{"compound": "Fr2KBr3", "space_group": "P-3m1", "method": "r2SCAN+rVV10", "CBM effective mass [m0]": 0.36}
{"compound": "IrHCl6", "space_group": "C2/m", "method": "r2SCAN+rVV10", "H-site V_zz [×10²¹ V/m²]": 0.49, "(V_xx − V_yy)/V_zz at the H site": 0.45, "H quadrupolar coupling magnitude [MHz]": 0.034, "highest-frequency H NQR line [MHz]": 0.029}